DFT results

We ran r2SCAN+rVV10 on a Cl atom (bonded to 2 Hf of the surface) of reacted SiCl4 (split into Cl3Si (on O) and Cl (on Hf)) on amorphous HfO2 bearing 6.7 fluorine atoms per square nanometer (areal coverage of 0.84 per square nanometer) (remark: one small patch, and a learned potential made the glass; the surface is metastable, as it has a lower form; other products may be lower) and found that its shortest Cl(adsorbate)–Hf(surface) bond length is 2.65 Å, its max. Cl-Hf bond length (adsorbate-substrate) is 2.72 Å and its z − z(top heavy atom of the adsorbate-free surface) is -0.9 Å.